Ti2VAu (P4/mmm, tetragonal) was studied in r²SCAN+SOC, where its magnetocrystalline anisotropy constant equals -0.12 MJ/m³ and its magnetocrystalline anisotropy (MCA) equals -0.047 meV per magnetic atom. Within r²SCAN+SOC, MnHfBr6 (P-31c, trigonal) is found to have a magnetocrystalline anisotropy constant of -0.0033 MJ/m³ and a magnetocrystalline anisotropy (MCA) of -0.0049 meV per magnetic atom.